beta-silicon carbide, $\mathrm{Ni_{Si}}$, net spin 1 μB at charge +1 and 2 μB at charge 0
functional: HSE06 hybrid DFT
remark: such values missed their lab check
0 K emission peak width (FWHM) for capture of a CBM electron by the +1 charge state: 0.34 eV

monoclinic HfO2 (space group P21/c), vacancy of O, on the O site with 4 Hf neighbours at a mean 2.20 Å, net spin 1 μB at charge -1 and 2 μB at charge -2
functional: r2SCAN meta-GGA
remark: the spin is unsure; one charge would lose its carrier to a band; the host also self-traps holes; such values missed their lab check
emission FWHM at 0 K for hole capture in charge state -2: 0.42 eV

β-Si3N4 (space group P63/m), interstitial N, net spin 0 μB at charge +1 and 1 μB at charge 0
functional: HSE06 hybrid DFT
remark: such values missed their lab check
0 K emission peak width (FWHM) for capture of a CBM electron by the +1 charge state: 0.73 eV

diamond cubic silicon (space group Fd$\bar{3}$m), $\mathrm{Ni_{Si}}$, net spin 1 μB at charge +1 and 0 μB at charge 0
functional: r2SCAN meta-GGA
remark: the spin is unsure; such values missed their lab check
0 K emission peak width (FWHM) for capture of a CBM electron by the +1 charge state: 0.08 eV